Ra4SbBr4 (C2/m)
functional: r2SCAN+rVV10
resistivity × MFP, worst axis: 186 ×10⁻¹⁶ Ω m²

C₁₈H₁₂O₁₄Y₂ (P1̄)
functional: HSE06
calculated minimum direct band gap: 4.34 eV
calculated Eg^SOC: 4.34 eV

Nb10Si3B3 (Fmm2)
functional: r2SCAN
C_abs/V of a small sphere in water (400–700 nm): 12 μm²/μm³
C_abs/V of a small sphere in water (700–1350 nm): 4.4 μm²/μm³

PrY3V4O16 (C222)
functional: r2SCAN shifted to the HSE06 gap
index of refraction for a-polarized light (589 nm): 2.19
n (E ∥ b, λ = 589 nm): 2.01
refractive index for 589 nm light polarised parallel to the c-axis: 2.01

Ir₃Zn₅ (I4/mmm)
functional: r2SCAN
absorptive part of the interband relative permittivity at 0.5 eV: 45
absorptive part of the interband relative permittivity at 0.75 eV: 44
absorptive part of the interband relative permittivity at 1 eV: 27
absorptive part of the interband relative permittivity at 1.25 eV: 24
absorptive part of the interband relative permittivity at 1.5 eV: 26
absorptive part of the interband relative permittivity at 2 eV: 18

C5H8O5Zn (P21/c)
functional: r2SCAN+rVV10
mean Zn Bader volume: 9.8 Å3
mean H Bader volume: 5.3 Å3
mean C Bader volume: 7.0 Å3
mean O Bader volume: 15.7 Å3

La2GaGe3 (Fmmm)
functional: r2SCAN
Ga–Ge nearest-neighbor distance: 2.46 angstrom
La–Ge nearest-neighbor distance: 3.24 angstrom

Ce₄AmO₁₀ (I4/mmm)
functional: r2SCAN
site-resolved magnetic moment (Am): 4.81 μ_B

LaNi8P2 (C2/m)
functional: r2SCAN
D(EF): 0.59 per eV per atom

Sr₂Fe(CN)₂ (Ibam)
functional: r2SCAN
C–N nearest-neighbor distance: 1.31 angstrom
Fe–C nearest-neighbor distance: 1.90 angstrom
Sr–N nearest-neighbor distance: 2.57 angstrom

La2PdAl (R3m)
functional: r2SCAN
electric field gradient (EFG) Vzz at palladium nuclei: 9.84 ×10²¹ V/m²
electric field gradient asymmetry η at the palladium nucleus: 0.00
magnitude of e²qQ/h at the Pd site: 157 MHz
highest Pd NQR frequency: 47.1 MHz
electric field gradient (EFG) Vzz at aluminum nuclei: 1.97 ×10²¹ V/m²
electric field gradient asymmetry η at the aluminum nucleus: 0.00

Tl3NpSn2Te6 (C2/m)
functional: HSE06
calculated VBM–CBM gap: 0.0 eV

LaSn₄ (Imma)
functional: r2SCAN
bandwidth of hyperbolic dispersion: 0.00 eV
average imaginary part of the interband relative permittivity (800–2500 nm): 73

RuCuZnAl (Pmmm)
functional: r2SCAN
bare intraband plasma frequency ħω_p: 5.48 eV
lowest bare plasma energy over all polarisations: 4.81 eV
position of the lowest plasmon resonance: 18.89 eV
localized surface plasmon resonance quality factor −ε1/ε2 at 633 nm: 0.13
solar absorptivity of the opaque material: 44 %
visible light transmittance of a 10 nm film: 40 %

Sc4PdZn2Ga (R-3m)
functional: r2SCAN
magnitude of e²qQ/h at the Zn site: 1.85 MHz
highest Zn NQR frequency: 0.555 MHz
electric field gradient (EFG) Vzz at gallium nuclei: -1.03 ×10²¹ V/m²
electric field gradient asymmetry η at the gallium nucleus: 0.00
magnitude of e²qQ/h at the Ga site: 4.26 MHz
highest Ga NQR frequency: 2.13 MHz

VRh₄Zn₂Sn (P4/mmm)
functional: r2SCAN
bulk modulus: 200 GPa